- In2GaP3 (space group R3, #146), V_Ga^{0} center (site 1 of 2), supercell size: 24 atoms, reference: pure elements: PBEsol+D3(BJ) (remark: doubtful: it includes the strain energy of another functional's geometry) energy of formation 4.59 eV
- Cd3Zn3STe5 (space group P1), neutral Zn-on-Cd antisite (site 1 of 3), 24-atom cell, from the pure elements: MACE-MPA-0 (machine-learned potential) energy of formation -0.01 eV
- Al2Te2ClBr (space group Cm), neutral Br interstitial, 36-atom cell, from the pure elements: LDA (remark: doubtful: it includes the strain energy of another functional's geometry) energy of formation -0.12 eV
- UCaO4 (space group R-3m), neutral F interstitial, 24-atom cell, from the pure elements: PBEsol energy of formation 0.28 eV
- Hf8Ga2C3N3 (space group P-3m1, #164), V_Hf^{0} center (next to 3 N), supercell size: 48 atoms, reference: pure elements: r2SCAN+SOC (remark: doubtful: it includes the strain energy of another functional's geometry) energy of formation 2.83 eV
- Zr2Mo3Si4 (space group P21/c), neutral Zr vacancy, 36-atom cell, from the pure elements: PBEsol energy of formation 3.13 eV
- Sr4HfO6 (space group R-3c, #167), V_Sr^{0} center (8-fold site), supercell size: 44 atoms, reference: pure elements: PET-OMat-S (machine-learned potential) energy of formation 7.28 eV
- V3Mo2Pd (space group P4/mmm), neutral Mo-on-V antisite (next to 4 Mo, 4 Pd and 6 V), 24-atom cell, from the pure elements: vdW-DF-cx (remark: doubtful: it includes the strain energy of another functional's geometry) energy of formation 0.45 eV
- BaPdSn3 (space group I4mm, #107), V_Sn^{0} center (8-fold site), supercell size: 25 atoms, reference: pure elements: r2SCAN energy of formation 1.41 eV
- Ga2Al4As3Sb3 (space group Pm), neutral As vacancy (site 2 of 3), 24-atom cell, from the pure elements: LDA (remark: doubtful: it includes the strain energy of another functional's geometry) energy of formation 3.52 eV
- Pb4S3Te (space group Amm2), neutral Te vacancy, 32-atom cell, from the pure elements: MS2 (remark: doubtful: it includes the strain energy of another functional's geometry) energy of formation 2.09 eV
- PdZrWSe6, V_Se^{0} center (site 2 of 6) in a sheet, supercell size: 27 atoms, reference: pure elements: r2SCAN energy of formation 1.28 eV